When a Se vacancy with added 2 H near the interface of amorphous HfO2 on monolayer WSe2 (1L-WSe$_2$ side of interface 1, defect-interface separation 1.6 Å) is calculated with r2SCAN+rVV10 (remark: one site in one model; shallow levels aren't counted), the stable charge with the Fermi level at the VBM of monolayer WSe2 is 2 e and the stable charge with the Fermi level at the CBM of monolayer WSe2 is -2 e.